Calculated properties

Calculations on the (001) surface of HfSnSe4 (space group I41/a) (13.7 Å film) with DFT (PBE) yield a density of states within about 0.2 eV of the Fermi level of 0.377 states/eV per atom.
With DFT (PBEsol), we obtain for the (110) face of bcc tantalum (9.3 Å thin film) a mean distance to the nearest neighbour of 2.763 Å, a distance between the film's outermost nuclei of 6.764 Å and a shortest distance between two atoms of 2.763 Å.
Calculations on the (111) surface of LaIn3 (space group Pm-3m) (8.2 Å film) with DFT (PBEsol) yield a density of states within about 0.2 eV of the Fermi level of 0.888 states/eV per atom.
Calculations on AuInSb (space group Amm2, No. 38) with DFT (PBEsol) yield a density of states within about 0.4 eV of the Fermi level of 0.402 states/eV per atom.
Calculations on InAlO3 (space group R3c, No. 161) with SevenNet-0+D3(BJ) (machine-learned potential) yield a formation energy of -2.35 eV/atom.
Calculations on PdCo3Ni3AgIn4 (space group Pm) with DFT (PBE) yield a density of 8.324 g/cm³, a mean distance to the nearest neighbour of 2.559 Å, a lattice constant a of 5.193 Å, a lattice constant b of 4.482 Å, a lattice constant c of 8.799 Å and a β of the conventional cell of 91.25 °.
With DFT (PBEsol), we obtain for the (110) face of CuSi2N3 (space group Cmc21, No. 36) (14.2 Å thin film) a theoretical smallest direct gap of 2.161 eV.
Calculations on Bi substituting for V in VCr2O6 (space group P42/mnm) (1 in 4) with LDA+U yield a theoretical gap between filled and empty levels of 0.000 eV.
Calculations on Na_{Zr} in ZrV2 (space group I41/amd, No. 141) (doped at 1 in 8, biaxially strained by +2.4% in the (001) plane) with DFT (PBEsol) yield a lattice constant a of 5.253 Å, a lattice constant c of 7.163 Å, a mean distance from the doped site to its 16 nearest neighbours of 3.197 Å and a change in volume per atom of 2.212 %.
With PET-OMat-S (machine-learned potential), we obtain for H_{i}^{0} in iron (space group Fm-3m, No. 225) (vs. pure elements, 27 atoms/cell) a formation energy of 0.17 eV.
Calculations on the (001) face of distrontium cuprate (space group Immm, No. 71) (6.4 Å thin film) with PBE+D3 yield a work function of 2.01 eV.
Calculations on SnHfGeSiO8 (space group Pm, No. 6) with DFT (PBEsol) yield a bulk modulus of 231 GPa.
Measurements on AlN (P63mc) find an electron affinity of 1.9 eV. With DFT (LDA), we obtain for the (10-10) surface of wurtzite AlN (space group P63mc) (8.1 Å film) an electron affinity of 3.42 eV.
As measured, SiO2 (amorphous) has an electron affinity of 0.9 eV (298 K). Calculations on the (110) surface of stishovite (SiO2) (space group P42/mnm) (8.9 Å film) with DFT (PBE) yield an electron affinity of 4.21 eV.
Experiment gives BiTeI (P3m1) an optical gap of 0.46 eV (light polarised E parallel to c, possibly direct transition). Calculations on bismuth telluroiodide (space group P63mc, No. 186) with PBEsol+D3 yield a theoretical band gap of 1.18 eV.
With DFT (LDA), we obtain for zinc-blende Sn0.5Ge0.5 a density of states within about 0.4 eV of the Fermi level of 0.078 states/eV per atom.
With LAK, we obtain for the (010) face of Mg5ZnO6 (space group Cmmm, No. 65) (6.3 Å thin film) an electron affinity of 1.84 eV.
With DFT (PBE), we obtain for Mn3Sn (space group P63/mmc) a net magnetic moment of 1.21 μB/atom.
Calculations on KHg2 (space group Imma, No. 74) with DFT (r2SCAN) yield a density of states within about 0.4 eV of the Fermi level of 0.451 states/eV per atom.
With r2SCAN+D3(BJ), we obtain for AsP3 (space group R-3m, No. 166) a density of states within about 0.4 eV of the Fermi level of 0.150 states/eV per atom, an energy of mixing from As and P in the R-3m structure of 32.63 meV/atom and a Poisson's ratio (Hill average) of 0.192.
Calculations on Cu3Au-type LiAu3 with DFT (PBEsol) yield a theoretical band gap of 0.00 eV.
With DFT (r2SCAN), we obtain for H_{i}^{0} in Ba2TiNbO6 (space group P4/mmm, No. 123) (30-atom simulation cell) a density of states within about 0.4 eV of the Fermi level of 0.246 states/eV per atom.
Calculations on a sheet of In2TeSe (space group R3m) (1 layer) with HSE06@PBE (remark: doubtful) yield an ionization energy of 5.66 eV.
Calculations on the (110) surface of BeTe (space group F-43m) (5.9 Å film) with HSE06@PBE yield an ionization energy of 5.79 eV.
Calculations on Cr3Co3Ir2 (space group P-6m2, No. 187) with RPBE (remark: doubtful: the average over energy may be far from the value at the Fermi level itself, and can even change the other way) yield a density of states within about 0.4 eV of the Fermi level of 1.117 states/eV per atom.
Calculations on the (11-20) face of KYS2 (space group R-3m, No. 166) (6.1 Å thin film) with revPBE yield an electron affinity of 2.29 eV.
Calculations on Ag_{Pt} (6-fold site) in BaPt5 (space group P6/mmm, No. 191) (dopant: Ag, 3.33%) with DFT (r2SCAN) (remark: doubtful: the average over energy may be far from the value at the Fermi level itself, and can even change the other way) yield a density of states within about 0.4 eV of the Fermi level of 0.646 states/eV per atom.
With DFT (r2SCAN), we obtain for Vac_{Mg}^{0} in MgZn2O3 (space group P63mc, No. 186) (48-atom simulation cell) a mean outward shift of the defect site's first shell of neighbours of 0.217 Å and a largest shift of a host atom of 0.234 Å.
Calculations on the (11-20) surface of CuPt-ordered InGaSb2 (space group R3m) (4.5 Å film) with DFT (PBE) yield a surface energy of 0.30 J/m2.
With revTPSS, we obtain for Al_{Ca}^{0} in C15 CaAl2 (Al-rich environment, 24 atoms per supercell) (remark: doubtful: it includes the strain energy of another functional's geometry) a formation energy of 0.75 eV.
With DFT (PBE), we obtain for Zr2BC (space group R-3m, No. 166) a volume of 13.8 Å³/atom.
Calculations on F_{i}^{0} in ordered Rb0.5K0.5AlF4 (space group Cmmm, No. 65) (vs. pure elements, 24 atoms/cell) with DFT (PBEsol) yield a formation energy of 1.10 eV.